HSE06 hybrid DFT predicts that chalcopyrite MgSiAs2 (space group I-42d) has a complexity factor of the holes in HSE06 of 0.9, a hole mass in HSE06, in the lightest direction of 0.24 mₑ, a hole mass in HSE06, in the heaviest direction of 0.51 mₑ, a least vertical distance from the holes' band to the next, near its edge, in HSE06 of 0.23 eV, an assured complexity factor of the holes in HSE06 of 0.9 and an assured density-of-states mass of the holes in HSE06 of 0.35 mₑ.
HSE06 hybrid DFT predicts that beryllium selenide (space group #194) has a complexity factor of the holes in HSE06 of 4.3, a hole mass in HSE06, in the lightest direction of 0.16 mₑ, a hole mass in HSE06, in the heaviest direction of 2.68 mₑ, a least vertical distance from the holes' band to the next, near its edge, in HSE06 of 0.35 eV, an assured complexity factor of the holes in HSE06 of 4.3 and an assured density-of-states mass of the holes in HSE06 of 1.14 mₑ.
HSE06 hybrid DFT predicts that Ca3AsN (space group Pnma) has a complexity factor of the holes in HSE06 of 1.0, a hole mass in HSE06, in the lightest direction of 0.37 mₑ, a hole mass in HSE06, in the heaviest direction of 0.58 mₑ, a least vertical distance from the holes' band to the next, near its edge, in HSE06 of 0.01 eV, an assured complexity factor of the holes in HSE06 of 1.0 and an assured density-of-states mass of the holes in HSE06 of 0.46 mₑ.
HSE06 hybrid DFT predicts that zinc-blende gallium monoarsenide (space group #216) has a complexity factor of the holes in HSE06 of 1.9, a hole mass in HSE06, in the lightest direction of 0.38 mₑ, a hole mass in HSE06, in the heaviest direction of 0.38 mₑ, a least vertical distance from the holes' band to the next, near its edge, in HSE06 of 0.00 eV, an assured complexity factor of the holes in HSE06 of 1.9 and an assured density-of-states mass of the holes in HSE06 of 0.59 mₑ.
HSE06 hybrid DFT gives BaCdAsF (space group #129) a complexity factor of the holes in HSE06 of 2.6, a hole mass in HSE06, in the lightest direction of 0.37 mₑ, a least vertical distance from the holes' band to the next, near its edge, in HSE06 of 0.18 eV, an assured complexity factor of the holes in HSE06 of 2.6 and an assured density-of-states mass of the holes in HSE06 of 1.04 mₑ.
HSE06 hybrid DFT gives tetragonal TlInTe2 (space group I4/mcm) a complexity factor of the holes in HSE06 of 1.4, a hole mass in HSE06, in the lightest direction of 0.35 mₑ, a hole mass in HSE06, in the heaviest direction of 1.85 mₑ, a least vertical distance from the holes' band to the next, near its edge, in HSE06 of 0.47 eV, an assured complexity factor of the holes in HSE06 of 1.4 and an assured density-of-states mass of the holes in HSE06 of 0.60 mₑ.
HSE06 hybrid DFT gives chalcopyrite BeSiAs2 a complexity factor of the holes in HSE06 of 2.0, a hole mass in HSE06, in the lightest direction of 0.37 mₑ, a hole mass in HSE06, in the heaviest direction of 0.38 mₑ, a least vertical distance from the holes' band to the next, near its edge, in HSE06 of 0.00 eV, an assured complexity factor of the holes in HSE06 of 2.0 and an assured density-of-states mass of the holes in HSE06 of 0.60 mₑ.
HSE06 hybrid DFT predicts that tetragonal thallium indium selenide has a complexity factor of the holes in HSE06 of 1.4, a hole mass in HSE06, in the lightest direction of 0.37 mₑ, a hole mass in HSE06, in the heaviest direction of 1.94 mₑ, a least vertical distance from the holes' band to the next, near its edge, in HSE06 of 0.90 eV, an assured complexity factor of the holes in HSE06 of 1.4 and an assured density-of-states mass of the holes in HSE06 of 0.63 mₑ.